monoclinic ZrO2, vanadium substituting for Zr by the study of a defect in HSE06 (with r2SCAN's lattice and size correction) => donor level below the CBM (HSE06) 3.52 eV, HSE06 defect acceptor level above the VBM 2.38 eV, deepest defect transition level measured from the nearer of the VBM and CBM (HSE06) 2.38 eV
MgTiF6 (space group R-3) by r2SCAN => formation energy -3.79 eV per atom
orthorhombic perovskite GdGaO3, interstitial B by r2SCAN => relaxation volume of one B interstitial 22.1 Å³, change in total cell magnetisation on addition of one boron atom 0.02 Bohr magnetons
LiY12Co6 (space group Im-3, cubic) by r2SCAN (remark: the magnetic order is undecided) => total magnetic moment per atom 0.01 Bohr magnetons per atom
Ca13Au7 (space group R-3) by r2SCAN => compression modulus 23 GPa
In3Se4 (space group P-3m1) by vdW-DF3-opt2 => calculated density 5.36 g/cm3, energy relative to competing phases 69 meV per atom, D(EF) 0.50 per eV per atom
MgBeSi2As4 (space group I-4, tetragonal) by DD-r2SCANH with spin-orbit coupling => DD-r2SCANH minimum direct gap minus fundamental gap 0.00 eV
AgAlTeS (space group Cc, monoclinic) by the study of doping limits (r2SCAN, against HSE06's band edges) => n-type pinning energy below the CBM 1.05 eV, EF − EV at the p-type doping limit 0.10 eV, lesser of the p-type doping limit above EV and the n-type doping limit below EC 0.10 eV
Tb4Pb2C (space group I4/mmm), interstitial B by r2SCAN (remark: 4f moments left out) => B binding energy (one added atom) -1.02 eV, relaxation volume of one B interstitial 15.8 Å³, change in total cell magnetisation on addition of one boron atom 0.00 Bohr magnetons
defect chalcopyrite ZnAl2Te4 by G0W0 with spin-orbit coupling => calculated bandgap energy 2.68 eV
Hg2In2Te (space group R-3m) by optB86b-vdW => V/N 29.3 Å³ per atom
Zr2Ni2Si3 (space group Cmcm) by r2SCAN => modulus of rigidity 101 GPa, modulus of elasticity in tension 254 GPa